hydroxylated α-cristobalite SiO₂(101) (single silanols, 4.9 OH/nm²), reaction O-AlMeCl* + H2O → O-AlMe(OH)* + HCl (co-reactant's ligand exchange; following O-H* + AlMe2Cl → O-AlMeCl* + CH4; the grafted Al is bonded to one O and one OH of the surface), 1.63 nm² surface cell by r2SCAN+rVV10 → pre-reaction HOMO level of the slab relative to E_vac -7.32 eV, lowest unoccupied eigenvalue of the slab prior to the step (E_vac = 0) -1.82 eV, ε_HOMO of the product slab relative to the vacuum level after removal of any volatile product -7.00 eV, vacuum-referenced LUMO level of the slab after the step and desorption of any gaseous product -1.47 eV
BN (boron nitride) (F4̄3m, cubic), Agᵢ by r2SCAN meta-GGA (remark: the guest may have taken a host atom's site; may be far off, from a poor partition) → Q_Bader(Ag), q = +1 0.67 e, Q_Bader(Ag), q = -1 0.54 e
reaction Ir(CH2CHCHCH2)(Cp)* + O* → Ir(CH2CHCCH2)(Cp)* + OH* on Ir(211) by r2SCAN+rVV10//rev-vdW-DF2 (remark: the same calculation in rev-vdW-DF2 missed its lab check; the barrier may be far too high, as the path may not begin at the reactant's lowest pose) → E_act vs. separately adsorbed reactants 1.83 eV
TiB₂ (titanium diboride) (P6/mmm, hexagonal), N trapped at a vacancy of Ti, N at a site neighboring 2 B by r2SCAN meta-GGA (remark: not checked against measurements) → interstitial N–vacancy binding energy without zero-point correction (positive = attractive) 1.84 eV, binding energy E_b between the vacancy and the N interstitial (zero-point vibrations included, positive if binding is favourable) 1.87 eV
N₂O(a) → N₂(a) + O(a) on Ru(0001) precovered with 1.3 2,4-dimethylpentadienyl/nm², 1.59 nm² cell, dmpd: 2,4-dimethylpentadienyl by r2SCAN+rVV10//rev-vdW-DF2 (remark: the same calculation in rev-vdW-DF2 missed its lab check on clean surfaces' barriers; the clean surface's value is doubtful; the clean surface's cell may differ in width) → transition-state energy relative to that on the clean surface, both referenced to the gas phase -0.03 eV
SiH3Cl adsorbed on Si-terminated IrSi(011) (axes b < a < c) precovered with 2.5 CH2CHCH2 per nm², 1.57 nm² surface supercell by optB88-vdW//rev-vdW-DF2 (remark: the same calculation in rev-vdW-DF2 missed its lab check on clean surfaces; an adsorbed state may be short-lived) → ΔE_ads relative to the clean surface (positive = weaker adsorption) 0.02 eV
bixbyite In2O3 (Ia-3), Ti on In's site next to interstitial O, charge +2, spin 1/2, on the In site with 6 O at a mean 2.19 Å, about C1 symmetry, nucleus: Ti with 7 O at 1.91 to 2.13 Å, part of the defect, 2.13 Å from the atom with the most spin by DD-PBE0 on HSE06 geometries (remark: not checked against measurements) → nuclear quadrupole coupling constant C_Q of ⁴⁷Ti 24.5 MHz
amorphous indium zinc oxide with an atomic In:Zn ratio of 1:5, In atom (bonded to 5 O; 2.51 Å from the defect) at interstitial H (charge +1; as a hydroxyl; nearest metals Zn at 2.3 Å, Zn at 2.4 Å, In at 2.5 Å, In at 2.7 Å and Zn at 2.9 Å) by r2SCAN meta-GGA (remark: such values missed their lab check, which had only other elements; a learned potential made the glass) → ¹¹⁵In C_Q -177 MHz, electric field gradient asymmetry parameter 0.42
amorphous gallium zinc oxide with an atomic Ga:Zn ratio of 1:1, hydroxyl's O at interstitial H (charge +1) by HSE06 on r2SCAN geometries (remark: such values missed their lab check; a learned potential made the glass; some sites include a lasting rearrangement of the glass) → ¹⁷O NMR quadrupolar coupling magnitude abs(C_Q), averaged over 32 sites 6.02 MHz, min abs(C_Q) of ¹⁷O over 32 sites 2.73 MHz, largest absolute ¹⁷O quadrupole coupling constant C_Q among 32 sites 7.57 MHz, 1σ spread in the magnitude of C_Q(¹⁷O) across 32 sites 1.18 MHz, average of abs(C_Q) for oxygen-17 over the 6 sites where it is bound to 2 Ga 7.20 MHz, unsigned ¹⁷O QCC (C_Q), avg. of the 12 O(1 Ga, 1 Zn) sites 6.41 MHz
amorphous gallium zinc oxide with an atomic Ga:Zn ratio of 2:1, O atom (neighbours Ga at 1.86 Å (which has 4 O), Zn at 2.01 Å (4 O), Zn at 2.06 Å (4 O), Zn at 2.15 Å (4 O); 2.42 Å from the defect) at an O vacancy (charge +2; the missing O was bonded to 2 Ga and 1 Zn; nearest metals Zn at 1.9 Å, Ga at 2.5 Å, Ga at 2.8 Å, Ga at 2.8 Å and Ga at 3.2 Å) by HSE06 ΔSCF on r2SCAN geometries (remark: not checked against measurements; a learned potential made the glass; without the cell's charged background, about 0.2 eV higher per unit of positive charge) → O 1s BE shift vs. mean O BE of the defect-free film 0.48 eV
In-Ga-Zn oxide (amorphous, 3:2:1 metal atomic ratio), O atom (bonded to 1 In, 1 Ga and 2 Zn; 3.26 Å from the defect) at an O vacancy holding two H (charge 0; as two H on metals; the missing O was bonded to 2 In, 1 Ga and 1 Zn; nearest metals Zn at 1.7 Å, Ga at 2.0 Å, In at 2.8 Å, In at 2.8 Å and In at 3.2 Å) by LAK on r2SCAN geometries (remark: such values missed their lab check; a learned potential made the glass; includes a lasting rearrangement of the glass) → ¹⁷O QCC (C_Q) 2.21 MHz
cubic gallium arsenide, Ga_As–v_As, charge -1, atom: Ga with 3 As at 2.39 to 2.40 Å, 2.9 Å from the defect by r2SCAN ΔSCF (remark: such values missed their lab check, which had only other elements; one k-point can split like atoms by about 0.3 eV; less sure, as charge may have moved towards the hole) → Ga 2p BE shift vs. pristine crystal 0.32 eV, final-state contribution to the Ga 2p core-level shift relative to the perfect crystal -0.10 eV
Al (aluminum) (Fm3̄m, cubic), randomly placed As atoms on Al sites, concentration of 12.0 per 100 host sites by DFT (PBEsol) → calculated density 3.28 g cm⁻³, volumetric strain with respect to the ideal crystal with an equal number of sites (error bar of at least 0.5 percentage points) 2.4 %
otherwise H-covered AlN(0001)-2×2 with N adatoms, reaction OH* + H* → H2O(g) (recombinative desorption) at an adatom and the nearest rest atom (N-H and Al-OH), 1.00 nm² cell by rev-vdW-DF2//r2SCAN+rVV10 (remark: r2SCAN+rVV10 missed its lab check on barriers; the saddle may be that of another motion) → activation energy 2.72 eV
W-O hydrolysis step in acidic wet etching of WO₃ (modeled by the WO₂(OH)-OWO₂OH cluster) with aqueous H₃O⁺, 1 M etchant, +6 explicit H2O, hydrolytic cleavage by ωB97M-V/SMD//B3LYP-D4 (remark: this method missed its lab check; the metal has fewer neighbors than in many solids, so may react far more easily than its film; the metal may hold too few waters; ωB97M-V's barriers on metals are below measured ones; forms with a further bridge, which can be much lower, were left out) → Δ‡G at 25 °C (greatest increase from the reactants or any preceding local minimum) 49.1 kJ mol⁻¹, per-bond log10 TST rate (rate in s⁻¹) for 1 M etchant at T = 25 °C 4.2
Hf in place of one Sc atom 2.6 Å below the Sc-terminated ScSi(010) surface, axes c < a < b by rev-vdW-DF2 (remark: this method missed its lab check on pure metals; reference state: run without spin, though it may be magnetic) → E_segr from a like site at 4.8 Å depth to this site (negative if exothermic) 0.02 eV
pristine (100) face of MgO, ordered monolayer of the carboxylic acid C9H18O2 (R-COOH → RCOO* + H*, R = octyl, H* on a surface anion) by r2SCAN+rVV10 on rev-vdW-DF2 geometries (remark: not checked against measurements; a small difference, which magnifies errors) → energy change per molecule added on taking the packing density from 3.25 to 3.79 per nm² (negative if energy is released) -2.3 eV, energy change per molecule added on taking the packing density from 3.79 to 4.55 per nm² (negative if energy is released) -2.6 eV
α-gallium nitride, As_N–Fe_Ga, charge -1, spin 2, about C1 symmetry, nucleus: Ga with 4 N at 1.90 to 1.96 Å, 3.27 Å from the atom with the most spin by PBEsol on HSE06 geometries → ⁶⁹Ga quadrupolar coupling constant C_Q -15.4 MHz, net spin within the atom's Voronoi cell 0.008 electrons
GeH4 adsorbed on chlorinated rutile TiO2(110), with 2.6 terminal Cl and 2.6 bridging Cl per nm², coverage 0.87 per nm², reacted: split into GeH2 (on Cl and O) and H2 (unbound), 2 Ge-H bonds opened and 1 H-H bond formed by rev-vdW-DF2//r2SCAN+rVV10 (remark: not checked against measurements; depends on the slab's thickness; other products may be lower) → reactive adsorption energy E_ads vs. gas-phase adsorbate (more negative = stronger binding) -0.68 eV
clean Mo(110), Ni atom (in C10H9Ni; bonded to 4 C, and to 4 Mo of the surface) of reacted NiCp2 (split into C10H9Ni (on Mo) and H (on Mo)), coverage 0.89 × 10¹⁴ cm⁻² by PBEsol ΔSCF on r2SCAN+rVV10 geometries (remark: not checked against measurements; other products may be lower; less sure for a transition metal in a compound) → work-function-corrected Ni 2p3/2 binding energy shift vs. Ni with 4 bonded C neighbours in Ni(CO)₄ vapour (Φ of the adsorbate-free surface added) -3.83 eV
Rh(acac)(cod) adsorbed on Rh(211) precovered with 4.5 Si per nm², 1.78 nm² cell, acac: acetylacetonate, cod: 1,5-cyclooctadiene by rev-vdW-DF2 (remark: this method missed its lab check on clean surfaces; the clean surface was searched harder than the layer; it binds differently on the clean surface) → ΔE_ads relative to the clean surface (positive = weaker adsorption) 0.32 eV
the aqueous cleavage of the Ge-Ge bond of GeH2(GeH3)-GeH3 (a cluster model of germanium) by OH⁻, no further explicit waters, etchant at 1 mol/L, an alternative to the lowest path found, direct path with no adduct by DLPNO-CCSD(T)/CBS//B3LYP-D4 plus ωB97M-V/SMD solvation (remark: this method missed its lab check; with so few waters the barrier may be far off; ωB97M-V's barriers for Ge and SiGe are far above those from measured etch rates) → Δ‡G at 25 °C (greatest increase from the reactants or any preceding local minimum) 86.3 kJ mol⁻¹
α-alumina, Os_Al, charge 0, spin 1/2, about C3 symmetry, nucleus: O with 4 Al at 1.84 to 1.98 Å, 3.85 Å from the atom with the most spin, mean of 3 alike by r2SCAN on HSE06 geometries (remark: in a test radical the isotropic part was over 25% off the all-electron value) → ¹⁷O isotropic hyperfine coupling constant -1.70 MHz, anisotropic ¹⁷O hyperfine coupling constant b (A∥ = a + 2b) -0.43 MHz
TiSi₂ (titanium disilicide) (Cmcm, orthorhombic), dissolved Nb, chemical-potential range limited by precipitation of the pure elements or by vacancies forming spontaneously, without other compounds as competing phases by r2SCAN meta-GGA (remark: this method missed its lab check; this route is in doubt) → activation energy for Ti-vacancy-mediated diffusion at equilibrium under Ti-rich conditions, referenced to the most stable site 8.06 eV, activation energy for Ti-vacancy-mediated diffusion at equilibrium under Si-rich conditions, referenced to the most stable site 6.65 eV